Simulation summary

Formula  Space group  Functional  Remark  Result
hexagonal ordered In₀.₂₅Al₀.₇₅Te  P6₃mc, hexagonal  HSE06 with spin–orbit coupling  -  ni at 600 K 2.8e+14 cm⁻³; ni at 900 K 3.3e+16 cm⁻³
beta-ZnP₂  -  r2SCAN with spin–orbit coupling  The undoped crystal's own electrons and holes change the coefficient by 10 μV/K or more up to 10¹⁸ per cm³ at 900 K, and the second set's often at heavier doping and lower temperature too. Those values hang on the gap, and on giving electrons and holes the same relaxation time. r2SCAN usually makes a gap too narrow. HSE06 gives these bands a gap of 1.45 eV  ni at 600 K 6.1e+15 cm⁻³; ni at 900 K 3.1e+17 cm⁻³
Nb3S5  P1  HSE06 with spin–orbit coupling  -  ni at 300 K 2.5e+19 cm⁻³; ni at 600 K 7e+19 cm⁻³; ni at 900 K 1.4e+20 cm⁻³
orthorhombic rubidium phosphide (Rb₂P₃)  Fmmm, orthorhombic  HSE06 with spin–orbit coupling  -  ni at 900 K 2.7e+16 cm⁻³
cubic intermetallic TaMnCoAl  F4̄3m, cubic  HSE06 with spin–orbit coupling  -  ni at 900 K 1e+17 cm⁻³
orthorhombic Ba₂BiSbS₅  Cmc2₁, orthorhombic  r2SCAN with spin–orbit coupling  The undoped crystal's own electrons and holes change the coefficient by 10 μV/K or more up to 10²⁰ per cm³ at 300 K, up to 10²⁰ at 600 K and up to 10²⁰ at 900 K, and the second set's often at heavier doping and lower temperature too. Those values hang on the gap, and on giving electrons and holes the same relaxation time. r2SCAN can close a real gap. HSE06 gives these bands a gap of 0.22 eV  ni at 300 K 1.8e+19 cm⁻³; ni at 600 K 5.1e+19 cm⁻³; ni at 900 K 9.6e+19 cm⁻³
CaCd2P2  P-3m1  r2SCAN with spin–orbit coupling  -  ni at 900 K 1.4e+16 cm⁻³
zinc blende CdO  -  r2SCAN with spin–orbit coupling  The undoped crystal's own electrons and holes change the coefficient by 10 μV/K or more up to 10¹⁹ per cm³ at 300 K, up to 10²⁰ at 600 K and up to 10²⁰ at 900 K, and the second set's often at heavier doping and lower temperature too. Those values, of which some even have their sign reversed, hang on the gap, and on giving electrons and holes the same relaxation time. r2SCAN usually makes a gap too narrow. HSE06 gives these bands a gap of 0.97 eV  ni at 300 K 1.1e+18 cm⁻³; ni at 600 K 7e+18 cm⁻³; ni at 900 K 2e+19 cm⁻³
monoclinic vanadium oxide (V₂O₅)  Cc, monoclinic  r2SCAN with spin–orbit coupling  -  ni at 900 K 3.7e+15 cm⁻³
cubic cobalt antimonide (CoSb₃)  Im3̄, cubic  r2SCAN with spin–orbit coupling  The undoped crystal's own electrons and holes change the coefficient by 10 μV/K or more up to 10¹⁸ per cm³ at 600 K and up to 10¹⁹ at 900 K, and the second set's often at heavier doping and lower temperature too. Those values hang on the gap, and on giving electrons and holes the same relaxation time. HSE06 gives these bands a gap of 0.65 eV  ni at 300 K 2.1e+15 cm⁻³; ni at 600 K 6.1e+17 cm⁻³; ni at 900 K 7.1e+18 cm⁻³
cubic barium bismuth indium oxide (Ba₂BiInO₆)  Fm3̄m, cubic  HSE06 with spin–orbit coupling  -  ni at 600 K 9.9e+15 cm⁻³; ni at 900 K 3.5e+17 cm⁻³
orthorhombic Ba₂SiN₂  Cmce, orthorhombic  r2SCAN with spin–orbit coupling  The undoped crystal's own electrons and holes change the coefficient by 10 μV/K or more up to 10²⁰ per cm³ at 300 K, up to 10²⁰ at 600 K and up to 10²¹ at 900 K, and the second set's often at heavier doping and lower temperature too. Those values, of which some even have their sign reversed, hang on the overlap, and on giving electrons and holes the same relaxation time. r2SCAN can close a real gap  ni at 300 K 4.9e+19 cm⁻³; ni at 600 K 1.4e+20 cm⁻³; ni at 900 K 2.4e+20 cm⁻³
tetragonal HfGeTe  P4/nmm, tetragonal  HSE06 with spin–orbit coupling  -  ni at 300 K 8.2e+20 cm⁻³; ni at 600 K 8.4e+20 cm⁻³; ni at 900 K 8.8e+20 cm⁻³
rhombohedral Bi₂Sb₂S₃  R3̄m, rhombohedral  r2SCAN with spin–orbit coupling  The undoped crystal's own electrons and holes change the coefficient by 10 μV/K or more up to 10¹⁸ per cm³ at 300 K, up to 10²⁰ at 600 K and up to 10²⁰ at 900 K, and the second set's often at heavier doping and lower temperature too. Those values, of which some even have their sign reversed, hang on the gap, and on giving electrons and holes the same relaxation time. r2SCAN usually makes a gap too narrow. HSE06 gives these bands a gap of 0.20 eV  ni at 300 K 4.8e+17 cm⁻³; ni at 600 K 1.1e+19 cm⁻³; ni at 900 K 4.8e+19 cm⁻³
monoclinic indium tin sulfide (In₂Sn₃S₇)  P2₁/m, monoclinic  r2SCAN with spin–orbit coupling  The undoped crystal's own electrons and holes change the coefficient by 10 μV/K or more up to 10¹⁸ per cm³ at 600 K and up to 10¹⁹ at 900 K, and the second set's often at heavier doping and lower temperature too. Those values hang on the gap, and on giving electrons and holes the same relaxation time. r2SCAN usually makes a gap too narrow. HSE06 gives these bands a gap of 1.02 eV  ni at 600 K 1.7e+17 cm⁻³; ni at 900 K 3.2e+18 cm⁻³
In2GaAs3  I-4m2  r2SCAN with spin–orbit coupling  The undoped crystal's own electrons and holes change the coefficient by 10 μV/K or more up to 10¹⁹ per cm³ at 600 K and up to 10¹⁹ at 900 K, and the second set's often at heavier doping and lower temperature too. Those values, of which some even have their sign reversed, hang on the gap, and on giving electrons and holes the same relaxation time. r2SCAN usually makes a gap too narrow. HSE06 gives these bands a gap of 0.49 eV  ni at 300 K 2.3e+16 cm⁻³; ni at 600 K 4.7e+17 cm⁻³; ni at 900 K 1.9e+18 cm⁻³